Formula & Case & Functional & Remark & Result \\
\hline
hydroxyl-terminated α-Al₂O₃(0001) at a bridging OH coverage of 15.3 nm⁻² & surface Al atom (bonded to 5 O, and to F of the adsorbate; 1.3 Å below the adsorbate-free surface's top heavy atom) beside reacted PF5 (split into F4HOP (with OH from the slab, with no bond to the surface) and F (on Al)), coverage 0.73 per nm² & HSE06 ΔSCF on r2SCAN+rVV10 geometries & its lab check passed, but had no case like this; its calibration, in a metal, may not carry over; other products may be lower & core-level Al 2p3/2 binding energy (from the vacuum level of the adsorbate-free surface, calibrated to one measured line) 77.96 eV \\
adsorbate-free Al(111) & surface Al atom (bonded to 9 Al, and to Hf of the adsorbate; level with the adsorbate-free surface's top heavy atom; one of 3 alike) beside the adsorbed product of the step HfCl4 → HfCl3* + Cl*, coverage 0.91 per nm² & r2SCAN ΔSCF on r2SCAN+rVV10 geometries & its lab check passed, but had no case like this; the product may have lower forms & core-level Al 2p3/2 binding energy (from the Fermi level, calibrated to one measured line) 72.43 eV; core-level Al 2p3/2 binding-energy shift (relative to the substrate's own line) -0.22 eV; initial-state part of the Al 2p3/2 shift (relative to the substrate's own line) -0.22 eV; final-state (screening) part of the Al 2p3/2 shift (relative to the substrate's own line) 0.00 eV \\